the reaction CH3CH2CH2CH3* → CH3CH2CH2CH2* + H* on Ru(10-15) was studied in RPBE//rev-vdW-DF2, where its energy of the transition state relative to the gas-phase reactant equals 0.90 eV.
Within optB88-vdW//rev-vdW-DF2, the surface reaction Rh(acac)3(ads) → Rh(acac)2(ads) + acac(ads) on Rh(111) at an initial H coverage of 5.1 nm⁻² (1.57 nm² cell, acac: acetylacetonate) (remark: the same calculation in rev-vdW-DF2 missed its lab check on clean surfaces' barriers; any barrier to entering the layer is left out; DFT didn't follow the whole path) is found to have an energy of the transition state relative to the gas-phase reactant of -1.48 eV.
the loss of one O atom from adsorbed MoOCl4 to the Mo(110) surface, leaving MoCl4* and O*, at a silicon precoverage of 10.7 atoms per nm² (periodic surface cell of 1.12 square nanometres) was studied in RPBE//rev-vdW-DF2, where its energy of the transition state relative to the gas-phase reactant equals -0.72 eV and its energy of the transition state less that on the clean surface, both relative to the gas equals 3.04 eV.
cleavage of chlorine from surface-bound SiClI3, with SiI3 and Cl both staying adsorbed, on tetragonal MoSi2(112) terminated by silicon was studied in RPBE//rev-vdW-DF2 (remark: the barrier may be far too high, as the path may not begin at the reactant's lowest pose; DFT didn't follow the whole path; an earlier saddle may be higher), where its energy of the transition state relative to the gas-phase reactant equals 0.08 eV.
Within RPBE//rev-vdW-DF2, the decomposition step of surface-bound cyclic C(CH2CH3)CH2CH2CH2CH to cyclic C(CH2CH3)CH2CH2CHCH plus adsorbed H on Co(0001) is found to have an energy of the transition state relative to the gas-phase reactant of 1.12 eV.
the fragmentation of adsorbed SiCl3N(CH3)2 into N(CH3)2 and SiCl3 adspecies on Si-terminated TiSi2(111), Strukturbericht C54 was studied in RPBE//rev-vdW-DF2 (remark: only an estimate, as no saddle converged), where its energy of the transition state relative to the gas-phase reactant equals 1.97 eV.
Within rev-vdW-DF2, H transfer to the surface, BH2OC(CF3)(CHC(CF3)(O))* → BHOC(CF3)(CHC(CF3)(O))* + H*, on Ir(211) (remark: this method missed its lab check; the barrier may be far too high, as the path may not begin at the reactant's lowest pose) is found to have an energy of the transition state relative to the gas-phase reactant of -2.30 eV.
Within RPBE//rev-vdW-DF2, cleavage of chlorine from surface-bound SiCl3I, with SiCl2I and Cl both staying adsorbed, on tetragonal WSi2(112) terminated by silicon is found to have an energy of the transition state relative to the gas-phase reactant of 0.89 eV.